DFT results

RPBE//r2SCAN+rVV10 run on otherwise H-passivated Ge(110) surface, reaction Ga(C2H5)3(g) → Ga(C2H5)2* + C2H5* (dissociative adsorption) at two bonded surface atoms (bare Ge and bare Ge), 1.36 nm² supercell (remark: r2SCAN+rVV10 missed its lab check on barriers; a lower path may exist) finished: activation barrier (from the adsorbed state) = 0.27 eV, transition-state energy (relative to the separated reactants) = 0.56 eV, reverse barrier = 1.23 eV, overall barrier (largest rise from any state to a later one) = 0.56 eV
RPBE//r2SCAN+rVV10 run on Si(100)-(2×1) fully covered by NH2–Si–Si–H dimers, all oriented the same way within the row, etch step (*Si)2(*SiH)Si(NH2) + HCl(g) → (*Si)2(*SiH)SiCl + NH3(g) (HCl replacing NH2), cell area 1.18 nm² (remark: r2SCAN+rVV10 missed its lab check on barriers; a higher saddle may lie on the way; a proton is already shared or passed in the adsorbed state; the saddle covers only a later part of the step) finished: activation barrier (from the adsorbed state) = 0.41 eV
r2SCAN+rVV10 run on silanol-terminated SiO2(101) in the α-cristobalite structure, α_OH = 4.9 OH/nm² (single silanols only), reaction O-Ni(C5H5)* + H2O → O-Ni(OH)* + CpH (co-reactant's ligand exchange; following O-H* + NiCp2 → O-Ni(C5H5)* + CpH; the grafted Ni is bonded to one O of the surface), 1.63 nm² supercell (remark: this method missed its lab check on barriers; a higher saddle may lie on the way) finished: activation barrier (from the adsorbed state) = 1.22 eV, transition-state energy (relative to the separated reactants) = 0.38 eV, reverse barrier (from the adsorbed products) = 0.42 eV, overall barrier (largest rise from any state to a later one, desorption included) = 1.55 eV
RPBE//r2SCAN+rVV10 run on H-terminated Si0.5Ge0.5(100)-(2×1) surface with one H per dimer atom, etch step H2O2(g) → H2O (near the surface, with no covalent bond to it) + O (on the site's own Ge and its neighbour Si), with the surface's Ge-Si (the named bond) parted (the first reaction of H2O2 near the Ge-Si dimer bond of (*Si)2(*SiH)GeH), near the site: one Si atom starts bonded to H at 1.49, Ge at 2.38, Ge at 2.39, Ge at 2.44 Å, 1.22 nm² cell (remark: r2SCAN+rVV10 missed its lab check on barriers; another bond may react more easily; one random arrangement of the alloy) finished: activation barrier (from the adsorbed state) = 0.65 eV, transition-state energy (relative to the separated reactants) = 0.75 eV, reverse barrier = 4.66 eV, overall barrier (largest rise from any state to a later one) = 0.75 eV
HSE06-D3(BJ)//r2SCAN+rVV10 with a ωB97M-V cluster correction run on β-Si3N4(0001) with 6.0 NH2 and 6.0 NH per nm², reaction Ta-N-H* + TiCl4 → Ta-N-TiCl3* + HCl (next cycle's ligand exchange; following N-H* + TaCl5 → N-TaCl4* + HCl and then N-TaCl4* + NH3 → N-TaCl3(NH2)* + HCl and then N-TaCl3(NH2)* + NH3 → N-TaCl2(NH2)2* + HCl and then N-TaCl2(NH2)2* + NH3 → N-TaCl(NH2)3* + HCl and then N-TaCl(NH2)3* + NH3 → N-Ta(NH2)4* + HCl; the grafted Ta is bonded to one NH of the surface), 1.50 nm² cell (remark: r2SCAN+rVV10 missed its lab check on barriers; a higher saddle may lie on the way; the saddle covers only a later part of the step) finished: activation barrier (from the start of the path) = 1.49 eV, transition-state energy (relative to the separated reactants) = -0.85 eV, overall barrier (largest rise from any state to a later one, desorption included) = 1.62 eV
ωB97M-V//r2SCAN+rVV10 run on α-Al2O3(0001), hydroxylated, 15.3 bridging OH groups/nm², reaction O-H* + O-SiH2Cl* → (O)2SiH2* + HCl (later ligand exchange; following O-H* + SiH2Cl2 → O-SiH2Cl* + HCl; the grafted Si is bonded to one O of the surface), 1.37 nm² supercell (remark: r2SCAN+rVV10 missed its lab check on barriers) finished: activation barrier (largest rise from a minimum to a saddle) = 0.57 eV
r2SCAN+rVV10 run on bare m-ZrO2(-111), reaction N2H4 → NHNH2* + H* (dissociative adsorption), cell area 1.33 nm² (remark: this method missed its lab check on barriers; a higher saddle may lie on the way) finished: activation barrier (from the adsorbed state) = 1.02 eV, transition-state energy (relative to the separated reactants) = -0.93 eV, reverse barrier = 0.19 eV
rev-vdW-DF2//r2SCAN+rVV10 run on clean W(110), reaction C5H5* → C5H4* + H* (ligand's decomposition on a metal; following CpH → C5H5* + H), 1.13 nm² supercell finished: activation barrier = 0.91 eV, reverse barrier = 0.95 eV
r2SCAN+rVV10 run on otherwise clean GaSb(110), reaction H2(g) + CH3* → H* + CH4(g) (exchange with a surface group; the molecule's H atom bonds to the surface group's C atom, and the rest of the molecule stays on the surface) at a surface Ga atom, a neighbouring Sb bears H, 1.58 nm² cell (remark: not checked against measurements) finished: activation barrier (from the adsorbed state) = 1.46 eV, transition-state energy (relative to the separated reactants) = 1.38 eV, reverse barrier (from the adsorbed products) = 1.66 eV, overall barrier (largest rise from any state to a later one, desorption included) = 1.46 eV
RPBE//r2SCAN+rVV10 run on 3C-SiC(001)-2×1, otherwise covered with H, reaction SiF4(g) → SiF3* + F* (dissociative adsorption) at the two atoms of one dimer (bare Si and bare Si), 1.52 nm² supercell (remark: r2SCAN+rVV10 missed its lab check on barriers) finished: activation barrier (from the adsorbed state) = 0.34 eV, transition-state energy (relative to the separated reactants) = 0.50 eV, reverse barrier = 2.44 eV, overall barrier (largest rise from any state to a later one) = 0.50 eV
HSE06-D3(BJ)//r2SCAN+rVV10 run on hydroxylated monoclinic HfO2(-111), with 2.3 terminal OH and 2.3 bridging OH per nm², reaction O-H* + O-Zr(OH)3* → (O)2Zr(OH)2* + H2O (condensation; following O-H* + ZrCl4 → O-ZrCl3* + HCl and then O-ZrCl3* + H2O → O-ZrCl2(OH)* + HCl and then O-ZrCl2(OH)* + H2O → O-ZrCl(OH)2* + HCl and then O-ZrCl(OH)2* + H2O → O-Zr(OH)3* + HCl; the grafted Zr is bonded to two O and one OH of the surface), 1.31 nm² cell (remark: not checked against measurements) finished: activation barrier = 0.93 eV, reverse barrier (from the adsorbed products) = 0.09 eV, overall barrier (largest rise from any state to a later one, desorption included) = 2.06 eV
ωB97M-V//r2SCAN+rVV10 run on otherwise H-covered AlN(0001)-2×2 with N adatoms, reaction SiH3* + H* → SiH4(g) (recombinative desorption) at an adatom and the nearest rest atom (N-SiH3 and Al-H), 1.00 nm² cell (remark: r2SCAN+rVV10 missed its lab check on barriers) finished: activation barrier = 3.00 eV, reverse barrier (from the adsorbed products) = 0.07 eV, overall barrier (largest rise from any state to a later one, desorption included) = 3.57 eV
PBE0-D3(BJ) on r2SCAN+rVV10 geometries run on non-crystalline Zn2SiO4, reaction Si-O + NH3 → Si-NH2 + H-O of one molecule with one Si-O bond, one representative site: d(Si–O) = 1.63 Å, attacked Si neighbors 4 O, leaving O neighbors 1 Si + 2 Zn, ∠Si–O–X = 124°, 129° from this bond (remark: barely checked against measurements; a learned potential made the glass; other bonds change too; probably about 0.2 eV too low, to judge by coupled cluster on molecules; the search is unsure in glasses with a metal; includes the molecule's move from another atom, where it may react more easily; the attacked bond doesn't fully break) finished: activation barrier (from the molecule's lowest state beside the bond) = 1.66 eV
r2SCAN+rVV10 run on TiN(111), with a full layer of O in the places of the next N, and H on one O in three, reaction O-H* + Si2Cl6 → O-Si(SiCl3)Cl2* + HCl (first ligand exchange; SiCl3 = trichlorosilyl), 0.93 nm² cell (remark: this method missed its lab check on barriers) finished: activation barrier (from the adsorbed state) = 1.01 eV, transition-state energy (relative to the separated reactants) = 0.29 eV, reverse barrier (from the adsorbed products) = 1.18 eV, overall barrier (largest rise from any state to a later one, desorption included) = 1.01 eV